Computed values

At the LC-ωPBE-D3(BJ)/SMD//B3LYP-D4 with no outer waters level, the aqueous-phase conversion of [Ru(H2O)6]³⁺ to [Ru(C2H2O2S)(H2O)4]⁺ by uptake of C2H2O2S²⁻ and loss of 2 H2O (ligand, in any protonation state: thioglycolate) (remark: the same calculation in ωB97M-V/SMD missed its lab check; the method's mean absolute error on like measurements is 8.8 log units) shows a log K for binding at 25 °C of 49.2.

According to r²SCAN-D4/SMD//B3LYP-D4 with 12 explicit outer waters, the reaction of aqueous [Pb(H2O)6]2+ with Cl- to form [PbCl(H2O)3]+ and 3 H2O (remark: the same calculation in ωB97M-V/SMD missed its lab check; the method's mean absolute error on like measurements is 1.9 log units) has a log K for binding at 25 °C of 3.1.

At the DLPNO-CCSD(T)/CBS//B3LYP-D4 plus ωB97M-V/SMD solvation with no outer waters level, the aqueous equilibrium [AgCl2]⁻ + Cl⁻ ⇌ [AgCl3]²⁻ (remark: the same calculation in ωB97M-V/SMD missed its lab check; the method's mean absolute error on like measurements is 9.5 log units) shows a log K for binding at 25 °C of -1.0.

According to r²SCAN-D4/SMD//B3LYP-D4 with 12 explicit outer waters, [Hg(H2O)6]^2+ + C3H4N2 <=> [Hg(C3H4N2)(H2O)5]^2+ + H2O (aqueous) (ligand, in any protonation state: imidazole) (remark: the same calculation in ωB97M-V/SMD missed its lab check; the method's mean absolute error on like measurements is 1.9 log units) has a log K for binding at 25 °C of 6.4.

According to PBE0-D3(BJ)/SMD//B3LYP-D4 with no outer waters, the aqueous equilibrium [Ru(H2O)6]³⁺ + C4H5NO4²⁻ ⇌ [Ru(C4H5NO4)(H2O)3]⁺ + 3 H2O (ligand, in any protonation state: iminodiacetate) (remark: the same calculation in ωB97M-V/SMD missed its lab check; the method's mean absolute error on like measurements is 8.8 log units) has a log K for binding at 25 °C of 45.2.

According to DLPNO-CCSD(T)/CBS//B3LYP-D4 plus ωB97M-V/SMD solvation with no outer waters, CH5N binding to [In(H2O)6]³⁺ in water (giving [In(CH5N)(H2O)5]³⁺ + H2O) (ligand, in any protonation state: methylamine) (remark: the same calculation in ωB97M-V/SMD missed its lab check; the method's mean absolute error on like measurements is 9.5 log units) has a log K for binding at 25 °C of 7.2.

At the r²SCAN-D4/SMD//B3LYP-D4 with 12 explicit outer waters level, the formation of [Bi(HO2)2(H2O)4]⁺ from [Bi(H2O2)(OH)(H2O)4]²⁺ and HO2⁻ with release of H2O in aqueous solution (ligand, in any protonation state: peroxide) (remark: the same calculation in ωB97M-V/SMD missed its lab check; the method's mean absolute error on like measurements is 1.9 log units) shows a log K for binding at 25 °C of 6.8.

According to r²SCAN-D4/SMD//B3LYP-D4 with no outer waters, the aqueous-phase ligand exchange [Ag(H2O)5]⁺ + CN⁻ → [Ag(CN)(H2O)2] + 3 H2O (ligand, in any protonation state: cyanide) (remark: the same calculation in ωB97M-V/SMD missed its lab check; the method's mean absolute error on like measurements is 8.8 log units; a structure keeps a stray imaginary mode) has a log K for binding at 25 °C of 21.0.

According to ωB97M-V/SMD//B3LYP-D4 with no outer waters, the formation of [Ru(H2PO4)2(H2O)4]⁺ from [Ru(H2PO4)(H2O)5]²⁺ and H2PO4⁻ with release of H2O in aqueous solution (ligand, in any protonation state: phosphate) (remark: this method missed its lab check; the method's mean absolute error on like measurements is 8.1 log units) has a log K for binding at 25 °C of 11.5 and a standard Gibbs free energy of reaction at 25 °C of -65.9 kJ/mol.

At the PBE0-D3(BJ)/SMD//B3LYP-D4 with 12 explicit outer waters level, the aqueous equilibrium [Ru(H2O)6]²⁺ + C2O4²⁻ ⇌ [Ru(C2O4)(H2O)4] + 2 H2O (ligand, in any protonation state: oxalate) (remark: the same calculation in ωB97M-V/SMD missed its lab check; the method's mean absolute error on like measurements is 2.2 log units; a structure keeps a stray imaginary mode) shows a log K for binding at 25 °C of 7.8.

According to DLPNO-CCSD(T)/CBS//B3LYP-D4 plus ωB97M-V/SMD solvation with no outer waters, the reaction of [In(H2O)6]³⁺ with H3SiO4⁻ in water to give [In(H3SiO4)(H2O)5]²⁺ and H2O (ligand, in any protonation state: silicate) (remark: the same calculation in ωB97M-V/SMD missed its lab check; the method's mean absolute error on like measurements is 9.5 log units) has a log K for binding at 25 °C of 18.0.

At the r²SCAN-D4/SMD//B3LYP-D4 with no outer waters level, the aqueous equilibrium [Ag(H2O)5]⁺ + NH3 ⇌ [Ag(NH3)(H2O)3]⁺ + 2 H2O (remark: the same calculation in ωB97M-V/SMD missed its lab check; the method's mean absolute error on like measurements is 8.8 log units; a structure keeps a stray imaginary mode) shows a log K for binding at 25 °C of 7.4.

At the ωB97M-V/SMD//B3LYP-D4 with 12 explicit outer waters level, the aqueous equilibrium [Pb(H2O)6]²⁺ + C3H2O4²⁻ ⇌ [Pb(C3H2O4)(H2O)3] + 3 H2O (ligand, in any protonation state: malonate) (remark: this method missed its lab check; the method's mean absolute error on like measurements is 1.8 log units) shows a log K for binding at 25 °C of 5.6 and a standard Gibbs free energy of reaction at 25 °C of -32.0 kJ/mol.

According to LC-ωPBE-D3(BJ)/SMD//B3LYP-D4 with no outer waters, the formation of [Zn(NO3)(H2O)5]⁺ from [Zn(H2O)6]²⁺ and NO3⁻ with release of H2O in aqueous solution (ligand, in any protonation state: nitrate) (remark: the same calculation in ωB97M-V/SMD missed its lab check; the method's mean absolute error on like measurements is 8.8 log units) has a log K for binding at 25 °C of -0.1.

At the ωB97M-V/SMD//B3LYP-D4 with 12 explicit outer waters level, the reaction of [Co(H2O)6]²⁺ with C2H4NO2⁻ in water to give [Co(C2H4NO2)(H2O)4]⁺ and 2 H2O (ligand, in any protonation state: glycinate) (remark: this method missed its lab check; the method's mean absolute error on like measurements is 1.8 log units) shows a log K for binding at 25 °C of 6.7 and a standard Gibbs free energy of reaction at 25 °C of -38.0 kJ/mol.

At the PBE0-D3(BJ)/SMD//B3LYP-D4 with 12 explicit outer waters level, the aqueous binding of HPO4²⁻ to [Cu(H2O)6]²⁺ yielding [Cu(HPO4)(H2O)4] + 2 H2O (ligand, in any protonation state: phosphate) (remark: the same calculation in ωB97M-V/SMD missed its lab check; the method's mean absolute error on like measurements is 2.2 log units) shows a log K for binding at 25 °C of 9.2.

At the LC-ωPBE-D3(BJ)/SMD//B3LYP-D4 with no outer waters level, the formation of [Ni(C4H4NO2)(H2O)5]⁺ from [Ni(H2O)6]²⁺ and C4H4NO2⁻ with release of H2O in aqueous solution (ligand, in any protonation state: succinimidate) (remark: the same calculation in ωB97M-V/SMD missed its lab check; the method's mean absolute error on like measurements is 8.8 log units) shows a log K for binding at 25 °C of 12.2.

According to PBE0-D3(BJ)/SMD//B3LYP-D4 with no outer waters, the reaction [Sn(H2O)5]²⁺ + NH2OH ⇌ [Sn(NH2OH)(H2O)5]²⁺ in aqueous solution (ligand, in any protonation state: hydroxylamine) (remark: the same calculation in ωB97M-V/SMD missed its lab check; the method's mean absolute error on like measurements is 8.8 log units) has a log K for binding at 25 °C of 3.9.

At the ωB97M-V/C-PCM//B3LYP-D4 with no outer waters level, N2H4 binding to [Ga(H2O)6]³⁺ in water (giving [Ga(N2H5)(OH)(H2O)4]³⁺ + H2O) (ligand, in any protonation state: hydrazine) (remark: the same calculation in ωB97M-V/SMD missed its lab check) shows a log K for binding at 25 °C of 10.7.

At the DLPNO-CCSD(T)/CBS//B3LYP-D4 plus ωB97M-V/SMD solvation with no outer waters level, the ligand-exchange equilibrium [Ga(H2O)6]³⁺ + CO3²⁻ ⇄ [Ga(HCO3)(OH)(H2O)4]⁺ + H2O in aqueous medium (ligand, in any protonation state: carbonate) (remark: the same calculation in ωB97M-V/SMD missed its lab check; the method's mean absolute error on like measurements is 9.5 log units) shows a log K for binding at 25 °C of 33.0.

At the PBE0-D3(BJ)/SMD//B3LYP-D4 with 12 explicit outer waters level, [SnCl3(H2O)3]⁺(aq) + Cl⁻(aq) ⇌ [SnCl4(H2O)2](aq) + H2O (remark: the same calculation in ωB97M-V/SMD missed its lab check; the method's mean absolute error on like measurements is 2.2 log units) shows a log K for binding at 25 °C of 0.6.

At the r²SCAN-D4/SMD//B3LYP-D4 with 12 explicit outer waters level, the solution-phase equilibrium C2H3N3 + [Cu(C2H3N3)(H2O)5]²⁺ ⇌ [Cu(C2H3N3)2(H2O)3]²⁺ + 2 H2O (solvent: water) (ligand, in any protonation state: 1,2,4-triazole) (remark: the same calculation in ωB97M-V/SMD missed its lab check; the method's mean absolute error on like measurements is 1.9 log units) shows a log K for binding at 25 °C of 4.9.

According to ωB97M-V/C-PCM//B3LYP-D4 with no outer waters, the reaction of [Fe(H2O)6]³⁺ with C6H5O⁻ in water to give [Fe(C6H5O)(H2O)5]²⁺ and H2O (ligand, in any protonation state: phenolate) (remark: the same calculation in ωB97M-V/SMD missed its lab check; a ligand is largely a radical, so the oxidation state is only formal) has a log K for binding at 25 °C of 33.1.

According to PBE0-D3(BJ)/SMD//B3LYP-D4 with 12 explicit outer waters, the reaction of [Mn(H2O)6]²⁺ with C2H4NO2⁻ in water to give [Mn(C2H4NO2)(H2O)4]⁺ and 2 H2O (ligand, in any protonation state: glycinate) (remark: the same calculation in ωB97M-V/SMD missed its lab check; the method's mean absolute error on like measurements is 2.2 log units) has a log K for binding at 25 °C of 6.2.

According to ωB97M-V/SMD//B3LYP-D4 with 12 explicit outer waters, the aqueous equilibrium [In(H2O)6]³⁺ + F⁻ ⇌ [InF(H2O)5]²⁺ + H2O (remark: this method missed its lab check; the method's mean absolute error on like measurements is 1.8 log units) has a log K for binding at 25 °C of 5.2 and a standard Gibbs free energy of reaction at 25 °C of -29.9 kJ/mol.

According to LC-ωPBE-D3(BJ)/SMD//B3LYP-D4 with no outer waters, the aqueous-phase reaction of [In(NO3)2(H2O)4]⁺ with NO3⁻ giving [In(NO3)3(H2O)3] + H2O (ligand, in any protonation state: nitrate) (remark: the same calculation in ωB97M-V/SMD missed its lab check; the method's mean absolute error on like measurements is 8.8 log units) has a log K for binding at 25 °C of 1.7.

At the ωB97M-V/C-PCM//B3LYP-D4 with no outer waters level, the reaction [FeF(H2O)5]²⁺(aq) + F⁻(aq) ⇌ [FeF2(H2O)4]⁺(aq) + H2O (remark: the same calculation in ωB97M-V/SMD missed its lab check) shows a log K for binding at 25 °C of 26.8.

According to ωB97M-V/SMD//B3LYP-D4 with 12 explicit outer waters, the aqueous-phase ligand exchange [Cu(H2O)4]⁺ + C6H4N3⁻ → [Cu(C6H4N3)(H2O)] + 3 H2O (ligand, in any protonation state: benzotriazole) (remark: this method missed its lab check; the method's mean absolute error on like measurements is 1.8 log units) has a log K for binding at 25 °C of 7.1 and a standard Gibbs free energy of reaction at 25 °C of -40.7 kJ/mol.

According to DLPNO-CCSD(T)/CBS//B3LYP-D4 plus ωB97M-V/SMD solvation with no outer waters, the aqueous equilibrium [Ga(C2H8N2)(H2O)4]³⁺ + C2H8N2 ⇌ [Ga(C2H8N2)2(H2O)2]³⁺ + 2 H2O (ligand, in any protonation state: ethylenediamine) (remark: the same calculation in ωB97M-V/SMD missed its lab check; the method's mean absolute error on like measurements is 9.5 log units) has a log K for binding at 25 °C of 17.3.

At the PBE0-D3(BJ)/SMD//B3LYP-D4 with no outer waters level, the aqueous equilibrium [Ce(H2O)9]⁴⁺ + C3H2O4²⁻ ⇌ [Ce(C3H3O4)(OH)(H2O)6]²⁺ + 2 H2O (ligand, in any protonation state: malonate) (remark: the same calculation in ωB97M-V/SMD missed its lab check; the method's mean absolute error on like measurements is 8.8 log units) shows a log K for binding at 25 °C of 30.2.

According to r²SCAN-D4/SMD//B3LYP-D4 with no outer waters, the complexation reaction [AuI(H2O)] + I⁻ ⇌ [AuI2]⁻ + H2O in aqueous solution (remark: the same calculation in ωB97M-V/SMD missed its lab check; the method's mean absolute error on like measurements is 8.8 log units) has a log K for binding at 25 °C of 14.7.

At the ωB97M-V/SMD//B3LYP-D4 with no outer waters level, the aqueous equilibrium [Ni(H2O)6]²⁺ + C3H5NO2S²⁻ ⇌ [Ni(C3H5NO2S)(H2O)3] + 3 H2O (ligand, in any protonation state: L-cysteinate) (remark: this method missed its lab check; the method's mean absolute error on like measurements is 8.1 log units) shows a log K for binding at 25 °C of 28.1 and a standard Gibbs free energy of reaction at 25 °C of -160.5 kJ/mol.